DFT results

Bi2 In2 Se5 (space group P3̄m1), point defect V_Se× by r2SCAN+rVV10 => change of the net moment by a vacancy 0.00 μB
TiP (space group P63/mmc) by DFT-r2SCAN => elongation of the equilibrium shape 1.25, flatness of the equilibrium shape 1, share of the equilibrium shape on its main form of face 50 %, mean surface energy of the equilibrium shape 1.51 J/m², formation energy of a 5 nm particle -1.125 eV per atom, sphericity of the equilibrium shape 0.93
Ga1 Se2 (space group P1̄) by HSE06+D3 => volume 24.2 Å³/atom
Pb1 Pd1 Y1 (space group P6̄2m) by DFT-r2SCAN => formation energy -0.81 eV/atom
Au3 Rb3 Sb2 (space group R3̄m) by r2SCAN+rVV10 => formation energy -0.51 eV/atom
Sb4 Zr5 (space group P6₃/mcm) by DFT-PBEsol => net magnetic moment 0.00 μB/atom
Cu8 In1 O16 Sr7 (space group I4̄m2) by r2SCAN+U => largest atomic moment 0.44 μB, magnetisation 0.00 T, size of the spin polarisation at Fermi level 0.00 %
Ti3Nb2Ge3 (space group P63/mcm), (10-12) surface by DFT-r2SCAN => work function 4.25 eV
B4 Ti1 V2 (space group Immm) by DFT-r2SCAN => formation energy -0.98 eV/atom
Mg1 P4 Si2 Zn1 (space group I4̄) by DFT-r2SCAN => density 2.81 g/cm³, energy above competing phases 16 meV/atom, cohesive energy 3.71 eV/atom
B2 Dy1 Fe5 (space group Immm) by DFT-r2SCAN (remark: 4f levels left out) => calculated band gap 0.00 eV
Rh2 Si2 Th1 (space group I4/mmm), (001)-oriented surface by DFT-r2SCAN => surface energy 1.76 J/m2